Crystal & Symmetry & Functional & Remark & Result \\
\hline
Cd₄ZnSeTe₄ & Cm, no. 8 & MS0 & doubtful: it includes the strain energy of another functional's geometry & heat of formation -0.48 eV atom⁻¹ \\
nickel aluminate (NiAl₂O₄) & I4₁/amd, no. 141 & DFT (r2SCAN) & - & density of states within about 0.4 eV of the Fermi energy 0.433 states/eV per atom; spin polarization around the Fermi energy -100 %; maximum local spin moment 1.644 Bohr magnetons \\